Computed values

Formula  Space group  System  Theory  Remark  Isotropic component of the phosphorus-31 hyperfine tensor [MHz]  Anisotropic part of the ³¹P hyperfine tensor, (A∥ − a_iso)/2 [MHz]
3C-GaP  -  point defect Sb_Ga, charge -1, spin 1/2, about C3v symmetry, nucleus: P with 4 Ga at 2.34 to 2.36 Å, 5.51 Å from the atom with the most spin, mean of 3 alike  r²SCAN on HSE06 geometries  the isotropic part lacks core polarization  51.1  2.58
cubic InP  F-43m  point defect Pt_In, charge +1, spin 1, about Cs symmetry, nucleus: P with 1 Pt at 2.32 Å and 3 In at 2.61 to 2.64 Å, 2.32 Å from the atom with the most spin  DD-PBE0 on HSE06 geometries  the ground state is unsure; rough, as it's sensitive to the k-mesh; the isotropic part lacks core polarization  14.2  -9.04